Computed values

HfTiV2O8 in Cm, +2.4% biaxial strain in the (010) plane
functional: PET-OMat-S (machine-learned potential)
atomic volume: 12.8 Å^3/atom

AgMo2KC2 in P-6m2, uniaxial strain ∥ [0001]: -0.75%
functional: RPBE
calculated band gap: 0.00 eV

InTl2SbS4 in P-42c
functional: DFT-LDA
maximum phonon frequency at Γ (simulation cell): 327.2 cm⁻¹
configurational energy (I-42m ordering taken as zero): 0.284 meV/atom

Cr3Te in Fm-3m
functional: PW91
remark: doubtful
N(E) within ~0.2 eV of EF: 1.133 states/eV per atom
average Fermi velocity: 2.113 10⁵ m/s
maximum local spin moment: 2.163 μ_B

Mo4TaTi in Amm2, uniaxial strain ∥ [001]: +2.4%
functional: GGA-PBE
longest Ti–neighbour distance in the first coordination sphere: 3.227 angstrom
average lateral strain: -0.766 %

AlGa2ScO6 in R3, uniaxial strain ∥ [0001]: +1.2%
functional: GGA-PBEsol
hole eff. mass (directional harmonic avg.): 2.144 m0
strain energy: 1.065 meV/atom
axial stress under uniaxial loading (tensile positive): 3.129 GPa

cubic Laves phase Ru2Th, (001) plane strained biaxially by -1%
functional: WC
remark: doubtful: the average over energy may be far from the value at the Fermi level itself, and can even change the other way
N(E) within ~0.2 eV of EF: 1.218 states/eV per atom

lithium antimonide (Li3Sb) in P4/mmm
functional: AM05
N(E) within ~0.2 eV of EF: 0.461 states/eV per atom
average Fermi velocity: 5.608 10⁵ m/s

NaCs2SbCl6 double perovskite in Fm-3m
functional: GGA-PBEsol
atomic volume: 30.8 Å^3/atom

lanthanum cobaltite (LaCoO3) in Imma, without spin polarization
functional: GGA-PBE
Fermi-level density of states: 0.198 states/eV per atom
energy difference ΔE relative to the calculation started from ferromagnetic (FM) order: -7.39 meV per Co atom

Mg2AsBr in R-3m, +1% biaxial strain in the (10-10) plane
functional: DFT-LDA
calculated Eg (direct): 0.489 eV

PbTiCSn in Pmm2, under an applied pressure of 1 GPa
functional: r2SCAN meta-GGA
remark: doubtful
average Fermi velocity: 4.354 10⁵ m/s

AlSc3YN5 in I4mm
functional: MACE-MPA-0 (machine-learned potential)
lowest optical phonon frequency at Γ (imaginary shown as negative): -258.2 cm⁻¹

KO3Br in R3m, -1% biaxial strain in the (0001) plane
functional: GGA-PBE
lowest optical phonon frequency at Γ (imaginary shown as negative): 68.67 cm⁻¹
direction-averaged optical dielectric constant: 2.737
isotropically averaged refractive index n(λ → ∞): 1.655
birefringence (ne − no): -0.139
experimental value: unstrained KO3Br (trigonal, R3m): refractive index = 1.678 (at 589 nm, in the basal plane)

CoFe3B4 in Imm2, uniaxial strain ∥ [100]: +0.5%
functional: GGA-PBE
a-axis lattice constant: 2.939 angstrom
cell length b: 2.937 angstrom
c: 14.83 angstrom
ρ: 6.997 g/cc
average nearest-neighbour interatomic distance: 1.963 angstrom
minimum first-shell distance around B: 1.798 angstrom

Hf3Nb2 in P3m1
functional: r2SCAN meta-GGA
N(E) within ~0.2 eV of EF: 1.182 states/eV per atom